First-principles data

crystal  symmetry  system  method  remark  electron affinity (EA) [eV]  experiment
AgInMg$_2$S$_4$(010)  Cm, #8  10.1 Å thick layer  r2SCAN  -  4.09  -
Al$_2$InNP$_2$(100)  Imm2, #44  7.5 Å thick layer  SG4  -  3.82  -
S$_3$Sr(100)  Aea2, #41  10.1 Å thick layer  LDA  -  3.70  -
BiSbSeTe$_2$  -  neutral Se$_{\mathrm{Te}}$ (site 1 of 4) in a sheet, supercell of 20 atoms  r2SCAN  doubtful  4.72  -
CdMg$_2$S$_2$Se(010)  Cmc2$_1$, #36  3.6 Å thick layer  r2SCAN  -  2.89  -
Al5P2As3  C2  (100) surface, 4.4 Å film  BEEF-vdW  -  4.88  -
C$_4$Si$_3$Ti(010)  Cm, #8  6.3 Å thick layer  r2SCAN  -  3.57  -
ordered GaTe$_{0.5}$S$_{0.5}$  P6$_3$mc, #186  sheet, 1-layer-thick film  SCAN+rVV10  doubtful  3.73  -
InSb(101)  P4$_2$/mnm, #136  12.0 Å thick layer  PBEsol+D3(BJ)  -  4.12  InSb (zincblende, F-43m): electron affinity = 4.59 eV (298 K)
FIRb  -  (101) film, roughly 8 angstroms thick, using the ordered phase's crystallographic axes, outermost rubidium atoms replaced by potassium  HSE06  -  2.76  -
KSe$_2$Tl(101)  I4/mcm, #140  13.2 Å thick layer  r2SCAN+D3(BJ)-ATM  -  3.68  -
Hf$_2$Se$_5$SnTe  Cm, #8  sheet, 2 ML  r2SCAN+rVV10  doubtful: the smearing may have much effect on the result  5.55  -
Be2CdSe3  Fdd2  (010) surface, 17.4 Å film  PBEsol+D3  -  3.40  -
CsBiSTe  R3m  (11-20) surface, 13.0 Å film  PBEsol  -  2.58  -
CoI$_2$O$_6$(100)  P2$_1$, #4  10.8 Å thick layer  HSE06  -  3.20  -
AlNbO$_4$(010)  P2$_1$2$_1$2, #18  4.9 Å thick layer  TASK  -  2.94  -
CsKS(100)  P4/nmm, #129  12.6 Å thick layer  r2SCAN  -  0.92  -
CdHgZnS3  P21  (100) surface, 12.0 Å film  HISS  -  4.02  -
In2GaAlSe6  C2/c  (010) surface, 8.2 Å film  r2SCAN+rVV10  -  5.03  -
O$_2$RbSc(110)  I$\bar{4}$2d, #122  4.2 Å thick layer  r2SCAN  -  1.37  -
AgPb2ClBr4  C2/m  (100) surface, 17.8 Å film  MS1  -  4.15  -
BeCd$_2$S$_4$Zn(11$\bar{2}$0)  R3m, #160  7.7 Å thick layer  PBEsol  -  3.98  -
Ag$_2$GeMgSe$_4$(100)  I$\bar{4}$, #82  14.8 Å thick layer  TASK  -  4.82  -
BaMgF4  -  (010) film, about 7 Å thick, with Cl for the outermost F  r2SCAN  -  2.89  -